First-principles data

1. 1T-hafnium disulfide: PBE+D3(BJ) volume per atom 22 Å3/atom